MACE-MPA-0 (machine-learned potential) run on PtGe2 (platinum digermanide) (space group Fm-3m), on the lattice of PtSn2 (remark: without LO-TO splitting) finished: top zone-centre optical mode = 92 1/cm
r²SCAN run on ZrTiPt (space group I4mm) finished: density of electronic states g(E) within roughly 0.2 eV on either side of the Fermi level = 0.540 states/eV per atom, mean Fermi speed = 4.981 10⁵ m/s, isotropically averaged Drude plasma energy = 4.702 eV, in-plane Drude plasma frequency = 5.005 eV, Drude plasma frequency for light polarized along c = 4.026 eV, direction-averaged ρλ = 12.18 10⁻¹⁶ Ω m²